Formula  Symmetry  Method  Result
NaLi2Se3S6  Imm2  r2SCAN+D3(BJ)-ATM  ΔE$_{f}$ -0.5 eV per atom
Zr-V-W compound Zr$_{2}$VW  R$\bar{3}$m  PBEsol+SOC  N(E) within ~0.4 eV of E$_{F}$ 1.378 states/eV per atom; largest local magnetic moment (spin contribution) 1.806 μB; largest single-atom μ$_{orb}$ (magnitude) 0.052 μB